Calculated properties

Within rev-vdW-DF2, the reaction HCOOH* → HCO* + OH* on Rh(111) precovered with 2.5 Me-amd per nm² (1.57 nm² cell, Me-amd: N,N'-dimethylacetamidinate) (remark: this method missed its lab check on clean surfaces' barriers; the barrier may be too high, as the path starts above the reactants' lowest state) is found to have an activation barrier from the adsorbed reactant of 0.55 eV and a reverse activation barrier from the separately adsorbed products of 0.62 eV. the aqueous cleavage of the Si-O bond of SiF3-OSiH3 (a cluster model of SiO2) by NH3 (3 further explicit waters, etchant at 1 mol/L, associative path) was studied in PBE0-D3(BJ)/SMD//B3LYP-D4 (remark: this method missed its lab check; the change with temperature is unreliable; another of the molecules may react from a side branch more easily), where its log10 of the Eyring rate per bond in s⁻¹ (80 °C, 1 mol/L of etchant) equals 5.1. Within optB88-vdW//rev-vdW-DF2, the step N2H4* + F* → NH2NH* + HF* on Mo(321) with a preadsorbed F coverage of 10.8 nm⁻² (1.11 nm² cell) (remark: the same calculation in rev-vdW-DF2 missed its lab check on clean surfaces' barriers; the layer rearranges into a higher form than its reference, and a lower one may exist) is found to have an activation barrier from the separately adsorbed reactants of 0.99 eV. Within HSE06 ΔSCF, a Si atom (bonded to 3 O at 1.61 to 1.64 Å and 1 Si at 2.41 Å; 1.2 Å from the defect's centre; 3.3 Å into the amorphous SiO2 from the interface) at an O vacancy (charge 0; 2.7 Å into the amorphous SiO2 from the interface) in a stack of SiO2 on Si0.5Ge0.5(001) strained to Si (remark: atoms' shifts narrowly missed their lab check; one small model of the interface; the alloy is an ordered stand-in; the frozen core made Si's shifts 12% too large in test molecules) is found to have a core-level Si 2p binding-energy shift (relative to the same atom without the defect) of -0.72 eV. Within DFT (r2SCAN), an O atom (bonded to 3 In and 1 Ga; 2.53 Å from the defect) at an O vacancy holding one H (charge -1; as H on metal; the missing O was bonded to 2 In and 2 Ga; nearest metals Ga at 1.6 Å, In at 2.1 Å, Ga at 2.2 Å, In at 2.8 Å and Zn at 3.4 Å) in amorphous In-Ga-Zn oxide (In:Ga:Zn = 3:2:1) (remark: not checked against measurements; a learned potential made the glass; it may ionize in a larger cell; metals trap two of the electrons, and in HSE06 such forms are almost never as stable as charge +1; without the cell's charged background, about 0.2 eV higher per unit of positive charge; with the core hole its sign may differ) is found to have an initial-state O 1s binding-energy shift (relative to its element's mean in the defect-free film) of -0.06 eV and an initial-state O 1s binding-energy shift (relative to the same atom without the defect) of -0.17 eV. An ordered monolayer of the thiol C18H38S (R-SH → RS* + ½ H2, R = octadecyl) on W(110) (clean surface) (4.72 molecules per nm², 1 per cell) was studied in rev-vdW-DF2, where its number of gauche bonds in the tails equals 0 per cell, its mean number of bonds to the surface equals 3 per molecule and its mean bond length from the molecule's S to the surface's W equals 2.48 Å. Within DFT (r2SCAN), cubic BN (F-43m) with Sn on 1.56% of the B sites (1.3×10²¹ cm⁻³) (periodic array of neutral dopants, at the undoped r2SCAN lattice, no spin-orbit coupling) (remark: not checked against measurements) is found to have a Fermi level above the conduction band edge (undoped host with as many electrons in rigid bands) of 0.480 eV and a density of states at the Fermi level (undoped host with as many electrons in rigid bands) of 4.4e+21 per eV per cm³. Within PBEsol ΔSCF on r2SCAN geometries, the In_Ge–Bi_Ge pair in Ge (at the measured lattice, charge 0, atom: Bi with 3 Ge at 2.67 Å and 1 In at 2.81 Å, part of the defect) (remark: such values missed their lab check, which had only other elements; one k-point can split like atoms by about 0.3 eV; the frozen core may make Bi's shifts too large) is found to have a core-level Bi 4f binding-energy shift (relative to Bi on Ge's site at charge +1) of -0.47 eV. BH2OC(CF3)(CHC(CF3)(O))/Ir(111) was studied in detailed balance with unit sticking on optB88-vdW//rev-vdW-DF2 (remark: the same calculation in rev-vdW-DF2 missed its lab check on binding energies; a bond is so stretched that an adsorbate may be little more than its pieces; a lower, chelated state may have been missed; some starts fell apart, so it may be short-lived), where its log10 of the desorption rate constant in s⁻¹ (200 °C) equals -4.4, its log10 of the desorption rate constant in s⁻¹ (300 °C) equals -0.3 and its log10 of the desorption rate constant in s⁻¹ (400 °C) equals 2.5. Within harmonic transition-state theory on optB88-vdW//rev-vdW-DF2, the reaction NiCp(NO)* + H* → Ni(NO)* + CpH* on Al-terminated Ni2Al3(10-11) (remark: the same calculation in rev-vdW-DF2 missed its lab check on barriers; a ligand is bound by another atom than usual; probably too high; only an estimate, as no saddle converged) is found to have a log10 of the backward rate constant in s⁻¹ (300 °C, per site at unit coverages) of -6.8. Within RPBE//rev-vdW-DF2, SiH2Cl2 on CoSi2(111), Si-terminated, precovered with iPr-amd (1.3 nm⁻²) (1.49 nm² cell, iPr-amd: N,N'-diisopropylacetamidinate) (remark: the same calculation in rev-vdW-DF2 missed its lab check on clean surfaces) is found to have an adsorption energy (negative if bound) of 0.25 eV. Within PBE0-D3(BJ)/SMD//B3LYP-D4 with 12 explicit outer waters, the ionization equilibrium Cd(C4H4O6)(H2O)5 ⇄ H⁺ + Cd(C4H4O6)(OH)(H2O)2⁻ + 2 H2O in aqueous medium (ligand, in any protonation state: L-tartrate) (remark: the same calculation in ωB97M-V/SMD missed its lab check; the method's mean absolute error on like measurements is 2.2 log units) is found to have a pKa at 25 °C of 5.8. the gas-phase reaction of Mo(CH2CHCHCH2)2 with CH3CH2I giving the oxidative-addition product Mo(CH2CHCHCH2)2(C2H5)I was studied in r2SCAN-D4//ωB97X-D3(BJ) (remark: the same calculation in ωB97M-V missed its lab check on activation energies; backside and radical paths weren't searched), where its activation enthalpy at 298 K (from separated reactants, singlet path) equals 18.2 kJ/mol. Within r2SCAN on r2SCAN+rVV10 geometries, a Cl atom (in Cl3W; bonded to W) of reacted WCl5 (split into Cl3W (on Si) and 2 × Cl (on Si)) on clean (100) surface of silicon with p(2×2) ordering of buckled dimers (coverage 0.85 per nm²) (remark: other products may be lower; less sure, as electrons probably drifted into a level that the hole pulls down) is found to have a Bader charge of Cl (with the core hole, counting its charge) of 0.09 e and an adsorbate's gain of Bader electrons with the core hole (which overstates the charge transfer) of 0.60. The Sc_Hf–La_Hf pair in HfO4Zr (space group Pc) (polar orthorhombic phase, Hf and Zr in alternate (001) planes, charge -1, spin 1/2, about C1 symmetry, nucleus: Sc with 7 O at 2.06 to 2.31 Å, part of the defect, 2.1 Å from the atom with the most spin) was studied in r2SCAN on HSE06 geometries (remark: not checked against measurements; this charge is never the stable one), where its quadrupole coupling eQVzz/h of ⁴⁵Sc equals 22.4 MHz. Within ωB97X-D3(BJ), the gas-phase protolysis Ru(CH2CHCH2)2(cod) + HCOOH → Ru(CH2CHCH2)(HCOO)(cod) + CH3CHCH2 (cod: 1,5-cyclooctadiene) is found to have an activation entropy at 298 K and 1 bar (from separated reactants, singlet path) of -166.9 J/(mol K) and a zero-point contribution to the activation enthalpy (from separated reactants, singlet path) of -9.1 kJ/mol. Within DFT (r2SCAN), a freestanding NW (wire axis ∥ [0001], D = 0.82 nm) of Al3Pd2 (space group P-3m1) (17 atoms per repeat, as Al10Pd7) (remark: not checked against measurements) is found to have an excess energy over the bulk crystal (0 K, surplus atoms referred to Pd metal) of 0.776 eV/atom and an excess energy per nominal surface area (0 K, surplus atoms referred to Pd metal) of 1.60 J/m². Within r2SCAN on r2SCAN+rVV10 geometries, a C atom (bonded to 3 H and Si; C-Si 1.86 Å) of intact adsorbed SiMe3(NHSiMe3) on bare β-Si3N4(0001) (coverage 0.67 per nm²) (remark: the surface is metastable, as it has a lower form; at best metastable, as a reacted form is lower) is found to have a Bader charge of C (ground state) of -0.74 e, a Bader charge of C (with the core hole, counting its charge) of -1.41 e and an adsorbate's gain of Bader electrons with the core hole (which overstates the charge transfer) of 0.11. Within r2SCAN ΔSCF on r2SCAN+rVV10 geometries, a C atom (in C2H6In; bonded to 3 H and In; one of 2 alike) of reacted InMe3 (split into C2H6In (on O) and C2H6 (with CH3 from the slab, with no bond to the surface)) on SiO2(101) (α-cristobalite, 4.9 OCH3 nm⁻²) (coverage 0.61 per nm²) (remark: not checked against measurements; other products may be lower) is found to have a core-level C 1s binding-energy shift (relative to C bonded to 3 H and In in gaseous InMe3) of -1.10 eV, an initial-state part of the C 1s shift (relative to C bonded to 3 H and In in gaseous InMe3) of -0.21 eV and a final-state (screening) part of the C 1s shift (relative to C bonded to 3 H and In in gaseous InMe3) of -0.89 eV. the aqueous cleavage of the W-O bond of WO2(OH)-OWO2OH (a cluster model of WO3) by F⁻ (3 further explicit waters, etchant at 1 mol/L, a path on which the metal first binds the new group) was studied in ωB97M-V/SMD//B3LYP-D4 (remark: this method missed its lab check; rough, as its top isn't a saddle; the metal has fewer neighbors than in many solids, so may react far more easily than its film; the metal may hold too few waters; ωB97M-V's barriers on metals are below measured ones; forms with a further bridge, which can be much lower, were left out), where its Gibbs energy barrier at 25 °C (largest rise from the reactants or any minimum reached first) equals 33.2 kJ/mol and its log10 of the Eyring rate per bond in s⁻¹ (25 °C, 1 mol/L of etchant) equals 7.0. Within rev-vdW-DF2//r2SCAN+rVV10, the reaction Ti* + 4 F* + HNMe2(g) → Ti vacancy + TiF3(NMe2)(g) + HF(g) at a top Ti atom (originally bonded to 4 O and 2 F) on fluorinated anatase TiO2(101) with an F coverage of 10.3 nm⁻² (1.16 nm² cell) (remark: r2SCAN+rVV10 missed its lab check on which materials etch) is found to have an overall reaction energy per atom removed of 3.64 eV. Randomly placed Ga atoms on Al sites in Al3Sc (space group Pm-3m) (25.0 per 100 lattice sites, or 33% of the Al sites) was studied in DFT (PBEsol), where its shortest distance from Ga to the nearest Ga equals 2.85 Å, its shortest distance from Ga to the nearest Sc equals 2.82 Å, its shortest distance from Ga to the nearest Al equals 2.82 Å, its shortest distance from Sc to the nearest Sc equals 3.95 Å, its shortest distance from Sc to the nearest Al equals 2.84 Å and its shortest distance from Al to the nearest Al equals 2.82 Å. Ga replacing As near the interface between an Al2O3 overlayer and In0.5Ga0.5As(110) (5.1 Å into the In0.5Ga0.5As from interface 1, the upper (110) face of In0.5Ga0.5As against Al2O3, at a site bonded to 2 Ga + 2 In) was studied in DFT (r2SCAN) (remark: one site in one model; the same calculation in HSE06 missed its lab check), where its effective correlation energy U (charge +1) equals 0.26 eV, its effective correlation energy U (charge 0) equals 0.27 eV and its effective correlation energy U (charge -1) equals 0.30 eV. Within r2SCAN+rVV10 with HSE06 band edges, Cl on As's site in Al2SbAs (space group P-4m2) (an ordered alloy, with the pure elements as reservoirs) (remark: not checked against measurements) is found to have a formation energy with Fermi level in mid gap of 0.76 eV and a most stable charge with Fermi level in mid gap of 2 e. A Ti atom (bonded to 2 O at 1.92 to 2.06 Å, 4 N at 2.01 to 2.64 Å and 1 C at 2.08 Å; bonded to the added C; 0.4 Å outside the electrode's outer plane) at C on N's site (in the electrode's outer plane) in a stack of (010)-oriented monoclinic ZrO2 between two (001)-oriented TiN electrodes with O added at an areal density of 5.5 nm⁻² was studied in r2SCAN ΔSCF (remark: atoms' shifts narrowly missed their lab check; one small model of the interface), where its core-level Ti 2p binding-energy shift (relative to the same atom without the defect) equals -0.20 eV. vacancy-compensated Sr-doped Pca2₁ ZrO2, Sr on 6.25% of cation sites and vacancies on 3.12% of O sites (clamped to the polar phase's (001) plane at -2% biaxial strain, in its own lowest orientation, one quasi-random Zr30Sr2O62 cell) was studied in DFT (LDA) (remark: not checked against measurements), where its shortest edge of the pseudocubic cell equals 4.921 Å, its middle edge of the pseudocubic cell equals 5.129 Å and its longest edge of the pseudocubic cell equals 5.261 Å. substitutional indium on an ruthenium site in a-Ru70Ta30 (mean over sites) was studied in DFT (r2SCAN) (remark: a learned potential made the glass), where its Bader charge of In equals 0.26 e, its Bader volume of In equals 15.6 Å³, its magnetic moment of In equals 0 μB and its distance from In to its nearest atom equals 2.65 Å. Within optB88-vdW//rev-vdW-DF2, Ni(tmeda)Cl2* + Si* -> Ni(tmeda)Cl* + SiCl* on the (111) surface of nickel (tmeda: tetramethylethylenediamine) (remark: this method puts whole depositions too far uphill) is found to have a reaction energy (each species adsorbed separately) of -1.11 eV. The V_O–Si_Hf pair in ferroelectric orthorhombic HfO2 (charge +1, spin 1/2, on the O site with 4 Hf at a mean 2.18 Å, about C1 symmetry, nucleus: O with 3 Hf at 2.04 to 2.14 Å, 5.08 Å from the atom with the most spin) was studied in r2SCAN on HSE06 geometries (remark: the electron may be partly the host's own; in a test radical the isotropic part was over 25% off the all-electron value), where its isotropic ¹⁷O hyperfine coupling a equals -10.4 MHz and its axial ¹⁷O hyperfine coupling b (A∥ = a + 2b) equals -1.88 MHz. the reactant complex of the gas-phase protolysis AlF3 + CH3SH → Al(CH3S)F2 + HF (singlet) was studied in ωB97X-D3(BJ), where its entropy at 298 K and 1 bar relative to the separated reactants equals -142.1 J/(mol K) and its total Hirshfeld charge on the first reactant's atoms equals -0.38 e. Within r2SCAN+rVV10, the reaction Cu* + 2 HCl(g) + 2 NH3(g) → Cu vacancy holding 2 H + CuCl2(NH3)2(g) at a top Cu atom (originally bonded to 3 O) on (111)-oriented CuO with a clean surface (1.39 nm² cell) (remark: not checked against measurements; another spin state is close in energy; r2SCAN+rVV10 distorts this crystal's cell) is found to have an overall reaction energy per atom removed of -2.62 eV. The reaction O-H* + AsCl3 → O-AsCl2* + HCl (first ligand exchange) on hydroxylated α-Al2O3(0001) (15.3 bridging OH nm⁻²) (1.37 nm² cell) was studied in r2SCAN+rVV10, where its length of the new As-O bond in the product equals 1.74 Å.